DFT results

| crystal | space group | case | theory | remark | result | lab value |
|---|---|---|---|---|---|---|
| LaBi2Sn3O6Br3 | Cm, No. 8 | - | DFT-HSE06 | - | formation energy from the elements -1.59 eV per atom | - |
| InWO4F | C2/m | P substituting for O (site 1 of 3), 1 in 16 | PBEsol+SOC | - | net μ_spin per cell 0.999 μB; maximum local spin moment 0.332 μB; largest orbital moment magnitude on any atom 0.003 μB | - |
| WTiMo2Te8 | P-6m2 | neutral W vacancy, 48-atom cell, from the pure elements | OFR2 | doubtful: it includes the strain energy of another functional's geometry | formation energy E_f 2.55 eV | - |
| Al3N2As | P3m1 | neutral Al interstitial, 48-atom cell, from the pure elements | DFT-HSE06 | doubtful: it includes the strain energy of another functional's geometry | formation energy E_f 2.77 eV | - |
| InRhF6 | R-3 | - | DFT-r2SCAN | - | lattice parameter a 5.039 angstrom; lattice parameter c 14.21 angstrom | - |
| (110)-oriented Sc3Ru2Cu surface | P4/mmm, No. 123 | 4.5 Å film | r2SCAN+rVV10 | - | surface energy per unit area 2.00 J/m^2 | - |
| Ni8Sn2Sb | Immm, No. 71 | - | DFT-HSE06 | doubtful: it includes the strain energy of another functional's geometry | formation energy from the elements -0.14 eV per atom | - |
| Mg6ZrO8 | Fm-3m, No. 225 | Se_O center (5-fold site), 1 in 32 | DFT-r2SCAN | - | substitution energy 4.92 eV | - |
| (100)-oriented Rb2KOCl surface | Cmcm, No. 63 | 4.1 Å film | DFT-PBEsol | - | surface energy per unit area 0.18 J/m^2 | - |
| Ca2HfIr3 | P63/mmc, No. 194 | neutral Vac_Ca center, 36-atom cell | DFT-r2SCAN | - | average outward movement of the atoms coordinating the defect site -0.049 angstrom; largest displacement of a host atom 1.427 angstrom | - |
| (11-20)-oriented YPt2Al surface | R-3m, No. 166 | 4.3 Å film | DFT-HSE06 | - | work function φ 4.24 eV | - |
| BaAg2SiSe2Te2 | Fmm2 | (110) surface, 14.5 Å film | PBEsol+SOC | doubtful: it includes the strain energy of another functional's geometry | surface energy per unit area 0.24 J/m^2 | - |
| (101)-oriented tricalcium aluminate surface | I4/mmm, No. 139 | 7.2 Å film | DFT-HSE06 | - | surface energy per unit area 0.96 J/m^2 | - |
| Ag3Ga2AlSe6 | I-4, No. 82 | - | DFT-PBEsol | - | formation energy from the elements -0.46 eV per atom | - |
| (100)-oriented InMnF3 surface | C2/m, No. 12 | 21.6 Å film | DFT-HSE06 | not the ground state | maximum local spin moment 4.398 μB | - |
| Hf8B5C3 | I4/mmm, No. 139 | - | MACE-MPA-0 (machine-learned potential) | - | transverse wave speed c_T in a polycrystalline solid 3.151 km/s; Debye temperature derived from elastic moduli 435.6 K | - |
| MgGa2SnAs4 | I-42m, No. 121 | Cd_Ga center, 1 in 10 | DFT-r2SCAN | doubtful | substitution energy 1.01 eV | - |
| (100)-oriented W2RuPt surface | I4/mmm, No. 139 | 7.8 Å film | rev-vdW-DF2 | doubtful: it includes the strain energy of another functional's geometry | surface energy per unit area 3.54 J/m^2 | - |
| ZrTa5Al2C4 | P-3m1, No. 164 | W_Ta center (site 3 of 3), 1 in 20 | DFT-r2SCAN | - | DOS near E_F (about ±0.4 eV) 0.241 states/eV per atom | - |
| (001)-oriented WSi surface | P4/nmm, No. 129 | 11.2 Å film | HISS | - | DOS near E_F (about ±0.2 eV) 0.684 states/eV per atom | - |
| Nb3Rh | P4/mmm, No. 123 | Ti_Nb center (next to 8 Nb), 1 in 24 | r2SCAN+SOC | doubtful: it includes the strain energy of another functional's geometry | substitution energy 0.07 eV | - |
| (100)-oriented BaI4 surface | P-1, No. 2 | 11.5 Å film | revTPSS | - | E_vac − E_CBM 4.41 eV | - |
| ordered ZnSe0.5Te0.5 | Pmm2, No. 25 | neutral Vac_Se center (site 2 of 2), 24-atom cell, from the pure elements | r2SCAN-L | - | formation energy E_f 3.47 eV | - |
| gallium arsenide | - | W_Ga center, 1 in 16 | DD-RSH-CAM | - | calculated maximum gap around the Fermi energy 0.619 eV; calculated occupied-unoccupied gap 0.000 eV; net μ_spin per cell 1 μB; maximum local spin moment 0.833 μB | undoped GaAs (F-43m): band gap = 1.4 eV (300 K) |
| (10-10)-oriented Rb2LiTiCl6 surface | P-3m1, No. 164 | 6.0 Å film | DFT-HSE06 | - | ionization potential (IP) 5.23 eV | - |
| V2CS | R-3m, No. 166 | - | DFT-r2SCAN | - | formation energy from the elements -0.82 eV per atom | - |
| La2Cr2CSi2 | I4/mmm, No. 139 | - | DFT-PBEsol | - | DOS near E_F (about ±0.2 eV) 0.917 states/eV per atom; G_H 53.13 GPa; VRH-averaged elastic modulus E 124.6 GPa; elastic stiffness coefficient c11 254.0 GPa; elastic stiffness coefficient c12 47.89 GPa; elastic stiffness coefficient c13 16.27 GPa | - |
| Ru2PtNiAl4 | R-3m, No. 166 | neutral Ni_Al center (next to 6 Al, 1 Ni, 3 Pt and 4 Ru), 32-atom cell | DFT-r2SCAN | doubtful: the average over energy may be far from the value at the Fermi level itself, and can even change the other way | DOS near E_F (about ±0.4 eV) 0.368 states/eV per atom | - |
| RhClI2 | C2/m | sheet, 2 layers | HSE06+D3 | - | effective mass of electrons 1.46 mₑ | - |
| ordered Ta1.5Nb0.5Se1.5S1.5 | Pm, No. 6 | - | DFT-PBEsol | - | volume 18.4 Å³/atom | - |
| (10-11)-oriented Cu4Al surface | P-3m1, No. 164 | 9.0 Å film | DFT-HSE06 | - | calculated band gap E_g 0.00 eV | - |
| Li4CuCl5 | R3m, No. 160 | neutral Vac_Li center (site 1 of 4), 40-atom cell | BEEF-vdW | doubtful: the moment doesn't fit the electron count, so bands are partly filled on this k-mesh | net μ_spin per cell 0.797 μB; maximum local spin moment 0.164 μB | - |